HSE06 predicts that Sc2BiSb (space group P63/mmc) (remark: doubtful: it includes the strain energy of another functional's geometry) has a relative energy taking the P3m1 atomic ordering with 25% unlike-species pairs as zero of -5.055 meV/atom.
PBEsol predicts that In2NP (space group P3m1) (P3m1 order with 50% unlike pairs) has a relative energy taking the P3m1 atomic ordering with 25% unlike-species pairs as zero of 16.68 meV/atom.
r2SCAN+D3(BJ) predicts that trigonal Ga2PSb (space group #156) (P3m1 atomic arrangement with 50% mixed pairs) (remark: doubtful: it includes the strain energy of another functional's geometry) has a relative energy taking the P3m1 atomic ordering with 25% unlike-species pairs as zero of 3.629 meV/atom.
PBEsol gives GaAlN2 (space group P3m1) (P3m1 order with 38% unlike pairs) a relative energy taking the P3m1 atomic ordering with 25% unlike-species pairs as zero of 0.789 meV/atom.